Calculated properties

Q: What does optB88-vdW//rev-vdW-DF2 give for the reaction Ru(hfac)2(CO)2* → Ru(hfac)(CO)2* + hfac* on Ru(0001) precovered with 0.6 hfac per nm² (1.59 nm² cell, hfac: hexafluoroacetylacetonate) (remark: the same calculation in rev-vdW-DF2 missed its lab check on clean surfaces' barriers; an adsorbed state may be short-lived; DFT didn't follow the whole path)?
A: The activation barrier from the adsorbed reactant is 1.16 eV.

Task: estimate the RPBE//rev-vdW-DF2 result for the surface step C2H5* → CH3* + CH2* on Al-terminated ZrAl3(110) with the D0₂₃ structure.
Answer: activation barrier from the adsorbed reactant 1.83 eV

Task: estimate the rev-vdW-DF2 result for Mo(CH2CHCHCH2)3* dissociation into Mo(CH2CHCHCH2)2* and CH2CHCHCH2* on H-precovered Mo(110) (11.4 H/nm²) (A = 1.75 nm²) (remark: this method missed its lab check on clean surfaces' barriers; the barrier may be far too high, as the path may not begin at the reactant's lowest pose).
Answer: activation barrier from the adsorbed reactant 1.51 eV and energy of the transition state relative to the gas-phase reactant -1.67 eV

Task: estimate the optB88-vdW//rev-vdW-DF2 result for the reaction IrCl(CO)3* → IrCl(CO)2* + CO* on Si-terminated IrSi(011) (axes b < a < c) precovered with 7.6 CH3 per nm² (A = 1.57 nm²) (remark: the same calculation in rev-vdW-DF2 missed its lab check on clean surfaces' barriers; an adsorbed state may be short-lived; the layer rearranges into a higher form than its reference, and a lower one may exist).
Answer: activation barrier from the adsorbed reactant 1.12 eV

Q: What does r2SCAN+rVV10//rev-vdW-DF2 give for the reaction Al(N(CH3)2)3F* → Al(N(CH3)2)3* + F* on Al/Ru-terminated RuAl(110) (remark: the same calculation in rev-vdW-DF2 missed its lab check; a much lower path may exist; the slab's lower magnetic state isn't used)?
A: The activation barrier from the adsorbed reactant is 1.23 eV.

Q: What does optB88-vdW//rev-vdW-DF2 give for the reaction AlH3(N(CH3)3)* → AlH2(N(CH3)3)* + H* on Al-terminated θ-CuAl2(001) precovered with 6.2 I per nm² (A = 1.46 nm²) (remark: the same calculation in rev-vdW-DF2 missed its lab check on clean surfaces' barriers; the layer rearranges into a higher form than its reference, and a lower one may exist)?
A: The activation barrier from the adsorbed reactant is 0.50 eV.

Q: What does optB88-vdW//rev-vdW-DF2 give for dissociation of adsorbed (CH3)2NNH2 into adsorbed N(CH3)2 and NH2 on Rh(111) with 1.9 ethylcyclopentadienyl (EtCp) per nm² already adsorbed (A = 1.57 nm²) (remark: the same calculation in rev-vdW-DF2 missed its lab check on clean surfaces' barriers)?
A: The activation barrier from the adsorbed reactant is 0.26 eV.

Task: estimate the optB88-vdW//rev-vdW-DF2 result for the reaction Ir(C2H4)2(Cp)* → Ir(C2H4)2* + (Cp)* on Ir(100) (remark: the same calculation in rev-vdW-DF2 missed its lab check; DFT didn't follow the whole path).
Answer: activation barrier from the adsorbed reactant 0.20 eV and energy of the transition state relative to the gas-phase reactant -1.34 eV

Task: estimate the r2SCAN+rVV10//rev-vdW-DF2 result for F loss from SiFI3* to give SiI3* and F* on the Si-terminated (10-11) facet of hexagonal-phase MoSi2 (remark: the same calculation in rev-vdW-DF2 missed its lab check).
Answer: activation barrier from the adsorbed reactant 1.11 eV and energy of the transition state relative to the gas-phase reactant 0.42 eV

Q: What does optB88-vdW//rev-vdW-DF2 give for the reaction TiCpCl3* → TiCl3* + (Cp)* on Al-terminated Al3Ti(110) precovered with 2.9 CH3CH(CH2)CH3 per nm² (A = 1.4 nm²) (remark: the same calculation in rev-vdW-DF2 missed its lab check on clean surfaces' barriers; the program warned about an electronic state; the barrier may be too high, as the path starts above the reactants' lowest state; the layer rearranges into a higher form than its reference, and a lower one may exist; the search may have missed a lower arrangement of the layer)?
A: The activation barrier from the adsorbed reactant is 1.81 eV.

Task: estimate the optB88-vdW//rev-vdW-DF2 result for the ligand dissociation step Mo(cyclo[CCHCHCHCHCH])(C6H6)(ad) → cyclo[CCHCHCHCHCH](ad) + Mo(C6H6)(ad) on the Si-terminated (110) facet of Mo5Si3 (remark: the same calculation in rev-vdW-DF2 missed its lab check).
Answer: activation barrier from the adsorbed reactant 0.74 eV

Q: What does rev-vdW-DF2 give for CHCHCH_ads → CHCHC_ads + H_ads on aluminum-terminated NiAl(100) (remark: this method missed its lab check)?
A: The activation barrier from the adsorbed reactant is 2.05 eV.